Computed values

scandium chloride (R-3, no. 148) | r2SCAN | formation energy from the elements: -2.44 eV/atom; vs measured: formation enthalpy -941 kJ/mol (trigonal)
PdMgLu (P-62m, no. 189) | r2SCAN | width of the spectral range with hyperbolic behavior: 0.00 eV | C*$_{ab}$: 7 | CIELAB lightness: 83 | a* (+ red, − green): -2 | CIELAB b*: 6 | minimum plasma frequency over polarization directions: 3.03 eV
SnCuSm$_{3}$S$_{7}$ (P6$_{3}$, no. 173) | r2SCAN (remark: 4f moments left out) | net spin moment: 0.00 Bohr magnetons per atom
Li6Pt7Al16 (Fm-3m), wavelength: 633, thickness: 10 | PBEsol, for the best-conducting or the mean polarisation (remark: above a zero of ε1 at 1.72 eV that is too damped to count) | lowest plasmon energy for the most conductive or the average polarisation: 16.75 eV
TaTeS (P3m1, no. 156) | r2SCAN+rVV10 | net spin moment: 0.00 Bohr magnetons per atom
cubic double perovskite BYNO | HSE06 | net spin moment: 0.00 Bohr magnetons per atom
SnCuZr (P6$_{3}$mc, no. 186) | PBEsol | electrical resistivity at 300 K: 49.1 μΩ-cm
gallium fluoride (Fd-3m, no. 227), temperature: 300 | Boltzmann equation in PET-MAD, on a structure that the potential relaxed and DFT didn't | mean lattice thermal conductivity κ$_{L}$ at room temperature (BTE, machine learning potential): 5.91 W/m-K | maximum directional lattice thermal conductivity κ$_{lat}$ at room temperature (BTE with MLIP force constants): 5.91 W/m-K | smallest eigenvalue of κ$_{lat}$ (ML potential, phonon BTE, T = 300 K): 5.91 W/m-K | MLIP-based Boltzmann-transport lattice thermal conductivity anisotropy (highest/lowest direction) at room temperature: 1.00 | Tr(κ$_{L}$)/3 of the isotope-pure crystal at room temperature from the phonon Boltzmann equation with an ML interatomic potential: 5.93 W/m-K | average fractional linewidth Γ/ω at room temperature from the phonon BTE with an ML potential: 2.2 %
SnInCuPt (P3m1, no. 156) | PBEsol | ρ$_{calc}$: 10.65 g cm⁻³ | DOS(E$_{F}$): 0.47 per eV per atom
YAsS (Pnma) | r2SCAN | average volume per atom: 20.9 Å³ per atom
Ag$_{5}$PSe$_{4}$Cl$_{2}$ (Amm2, no. 38) | DD-r2SCANH with spin-orbit coupling | E$_{g}$^dir − E$_{g}$ (DD-r2SCANH): 0.19 eV
HfBa$_{2}$S$_{4}$ (I4/mmm, no. 139) | r2SCAN+rVV10 | average volume per atom: 27.3 Å³ per atom
InTl$_{5}$Dy$_{2}$ (P4/mmm, no. 123), species: PbTe | r2SCAN | energy given off on taking up solid PbTe: 1.42 eV per formula unit of PbTe | first-step PbTe uptake by mass: 19.1 %
NbI$_{2}$Cl$_{3}$ (P2$_{1}$, no. 4), gap: HSE06, wavelength: 589, thickness: 500 | r2SCAN+rVV10 with independent particles and HSE06's gap, at 589 nm | index of refraction at λ = 589 nm (if hν is below the direct bandgap): 2.57 | birefringence Δn at 589 nm for a photon energy below the direct gap: 0.413
AlTlO$_{2}$ (R-3c, no. 167) | r2SCAN | ρ$_{calc}$: 7.36 g cm⁻³ | formation energy ΔE$_{cp}$ relative to the most competing phases: -12 meV/atom | cohesion energy: 5.17 eV/atom
MoO$_{2}$Cl$_{2}$·H$_{2}$O (Pmn2$_{1}$, no. 31) | r2SCAN+rVV10 | net spin moment: 0.00 Bohr magnetons per atom
PbCd$_{2}$K$_{2}$As (P4mm, no. 99) | phonons alone in r2SCAN, at 300 K | r2SCAN electron mean free path at room temperature: 13.5 nm
CdNaF$_{3}$ (R3c, no. 161) | r2SCAN | formation energy from the elements: -2.66 eV/atom
HoThSbO2 (P4/nmm) | r2SCAN (remark: 4f moments left out) | net spin moment: 0.00 Bohr magnetons per atom
PdNb (P4/mmm, no. 123) | r2SCAN | ρ$_{calc}$: 10.27 g cm⁻³ | formation energy ΔE$_{cp}$ relative to the most competing phases: 36 meV/atom | cohesion energy: 5.55 eV/atom | DOS(E$_{F}$): 0.79 per eV per atom
AgNO3 (R-3c) | r2SCAN+rVV10 | ρ$_{calc}$: 4.46 g cm⁻³ | cohesion energy: 3.63 eV/atom; vs measured: AgNO3 (Pbca): density 4.35 g/cm³ (298 K)
Li$_{2}$HCl (R-3m, no. 166) | r2SCAN | formation energy from the elements: -1.17 eV/atom
BaPd2S4 (P21/m) | r2SCAN+rVV10 | average volume per atom: 22.0 Å³ per atom
MoWB$_{2}$ (I4$_{1}$md, no. 109) | r2SCAN | net spin moment: 0.00 Bohr magnetons per atom